Q: What does MACE-MPA-0 (machine-learned potential) give for B1 Cu2 Ga1 S4 (space group I-42m)?
A: The cell volume per atom is 16.6 Å³ per atom.

Q: What does GGA-PBEsol give for orthorhombic yttrium indium oxide (under biaxial strain of +1.6% in the (010) plane)?
A: The lowest zone-centre optic mode frequency (negative when imaginary) is -66.20 cm⁻¹, the ε∞ (isotropic average) is 4.714 and the static refractive index n(0) averaged over directions is 2.171.

Task: estimate the SevenNet-l3i5 (machine-learned potential) result for KTlO2 (space group R-3m) (remark: without LO-TO splitting).
Answer: ω_max(Γ) 391 cm⁻¹

Q: What does SCAN+rVV10 give for In1 Sn1 Ti6 (space group P-6m2)?
A: The heat of formation is -0.32 eV per atom.

Q: What does HSE give for lithium auride (LiAu) (space group P4/mmm) (3/3 SL)?
A: The theoretical band gap is 0.00 eV.

Q: What does r²SCAN give for Al7 As4 P3 (space group R3m) (remark: doubtful: two programs disagree under PBEsol)?
A: The c-axis length is 67.81 Å.

Q: What does PET-OMAD-S+D3(BJ) (machine-learned potential) give for AlGaPSb (space group Cc)?
A: The cell volume per atom is 23.3 Å³ per atom.

Task: estimate the PET-MAD-S 1.6 (machine-learned potential) result for ScAl2Si2 (space group P-3m1).
Answer: cell volume per atom 18.4 Å³ per atom